Calculations on a neutral Se vacancy (5-fold site) in Ba3MgLa3Se8 [R-3m] (30-atom cell, from the pure elements) with PET-OMAD-S (machine-learned potential) yield a formation energy of 3.8 eV.
Calculations on a neutral missing Si atom (next to 4 Ge) in tetragonal Si4CGe3 [No. 115] (64-atom cell, chemical potentials of the pure elements) with LDA (remark: doubtful: it includes the strain energy of another functional's geometry) yield a formation energy of 1.6 eV.
Calculations on the neutral O interstitial in hexagonal CuAu5 [No. 189] (Cu-rich environment, 36 atoms per supercell) with N12 (remark: doubtful: it includes the strain energy of another functional's geometry) yield a formation energy of 1.0 eV.
Calculations on a neutral missing Sr atom in tetragonal Rh2Mg2Sr [No. 127] (30-atom cell, chemical potentials of the pure elements) with LAK (remark: doubtful: it includes the strain energy of another functional's geometry) yield a formation energy of 0.5 eV.
With HSE06, we obtain for the neutral Cu interstitial in rhombohedral AlGaSb2 [No. 160] (32-atom cell, chemical potentials of the pure elements) (remark: doubtful: it includes the strain energy of another functional's geometry) a formation energy of 1.6 eV.
With HSE06, we obtain for a neutral missing Sb atom in filled skutterudite Fe4BaSb12 (34-atom cell, chemical potentials of the pure elements) (remark: doubtful: it includes the strain energy of another functional's geometry) a formation energy of 1.0 eV.
Calculations on a neutral missing Te atom in rhombohedral Zn3S2Te [No. 160] (24-atom cell, chemical potentials of the pure elements) with HSE06 (remark: doubtful: it includes the strain energy of another functional's geometry) yield a formation energy of 2.4 eV.
Calculations on neutral antisite Ni on the Ru sublattice in cubic GaNiRuMg [No. 216] (32-atom cell, chemical potentials of the pure elements) with PBEsol yield a formation energy of -0.6 eV.
With r2SCAN+D4, we obtain for a neutral missing As atom (8-fold site) in orthorhombic ZnSrBaAs2 [No. 36] (30-atom cell, chemical potentials of the pure elements) (remark: doubtful: it includes the strain energy of another functional's geometry) a formation energy of 3.5 eV.
Calculations on a neutral missing Zn atom (14-fold site) in orthorhombic Zn2Au2Ti [No. 63] (30-atom cell, chemical potentials of the pure elements) with r2SCAN yield a formation energy of 0.5 eV.
With vdW-DF3-opt2, we obtain for a neutral Ta vacancy in LaTa6Sn6 [P6/mmm] (26-atom cell, from the pure elements) (remark: doubtful: it includes the strain energy of another functional's geometry) a formation energy of 2.0 eV.
With HSE06, we obtain for neutral antisite Y on the Ra sublattice in tetragonal OsYRa2O6 [No. 139] (40-atom cell, chemical potentials of the pure elements) (remark: not the ground state; doubtful: it includes the strain energy of another functional's geometry) a formation energy of 0.8 eV.
Calculations on a neutral missing Mg atom in cubic PtMgAs [No. 216] (48-atom cell, chemical potentials of the pure elements) with PET-OMAD-S (machine-learned potential) yield a formation energy of 0.9 eV.
Calculations on the neutral H interstitial in orthorhombic In2SeS [No. 44] (32-atom cell, chemical potentials of the pure elements) with rVV10 yield a formation energy of 1.2 eV.
With MACE-MPA-0 (machine-learned potential), we obtain for a neutral Si-on-Sn antisite in SnSi4 [I-4m2] (30-atom cell, Sn-rich) a formation energy of -0.5 eV.
Calculations on a neutral Cu interstitial in In4AlPSb4 [Cm] (30-atom cell, from the pure elements) with r2SCAN (remark: doubtful) yield a formation energy of 1.6 eV.
With SevenNet-0 (machine-learned potential), we obtain for neutral antisite Sn on the Sr sublattice in orthorhombic SnSrSeTe [No. 25] (32-atom cell, chemical potentials of the pure elements) a formation energy of 3.2 eV.
Calculations on neutral antisite Al on the Fe sublattice in tetragonal AlFeGe [No. 107] (27-atom cell, chemical potentials of the pure elements) with MACE-MPA-0 (machine-learned potential) yield a formation energy of 2.2 eV.
With SCAN+rVV10, we obtain for a neutral Zn vacancy (next to 4 Se) in MgZn3SSe3 [P3m1] (32-atom cell, from the pure elements) (remark: doubtful: it includes the strain energy of another functional's geometry) a formation energy of 3.8 eV.
Calculations on a neutral Cs interstitial in orthorhombic GaCsH4 [No. 62] (48-atom cell, chemical potentials of the pure elements) with r2SCAN+D4 (remark: doubtful: it includes the strain energy of another functional's geometry) yield a formation energy of 1.6 eV.
Calculations on a neutral missing As atom in tetragonal Ni4YAs2 [No. 136] (28-atom cell, chemical potentials of the pure elements) with BEEF-vdW (remark: doubtful: it includes the strain energy of another functional's geometry) yield a formation energy of 2.4 eV.
Calculations on a neutral missing Au atom in Heusler InAu2Zr [No. 225] (32-atom cell, chemical potentials of the pure elements) with HSE06 (remark: doubtful: it includes the strain energy of another functional's geometry) yield a formation energy of 0.9 eV.
With vdW-DF2, we obtain for a neutral missing N atom (next to 3 Al and 1 In) in monoclinic Al3In2N5 [No. 5] (30-atom cell, chemical potentials of the pure elements) (remark: doubtful: it includes the strain energy of another functional's geometry) a formation energy of 4.4 eV.
Calculations on a neutral S vacancy (site 1 of 3) in Pb7S5Se2 [I4/mmm] (28-atom cell, from the pure elements) with r2SCAN (remark: doubtful: it includes the strain energy of another functional's geometry) yield a formation energy of 2.2 eV.